Simulation summary

According to r2SCAN, the (010) surface of Ba4Ru3O10 (Cmce) (ending in O over Ba and RuO, from the bulk band edges) has a VBM depth below vacuum of 2.43 eV. At the r2SCAN+U level, the spinel Mn ferrite(100) surface (Fd-3m) (outermost layer a half layer of Mn, subsurface 2 O, from the bulk band edges) shows a VBM depth below vacuum of 5.02 eV. According to r2SCAN+rVV10, the (001) face of VMoO5 (vanadyl molybdate) (P4/n) (outermost layer O, subsurface V and 4 O, from the bulk band edges) has a VBM depth below vacuum of 6.92 eV. At the HSE06 level, the (101) surface of Cu2GaAlTe4 (I-42m) (ending in half a plane of Ga over Te, from the bulk band edges) shows a VBM depth below vacuum of 5.39 eV.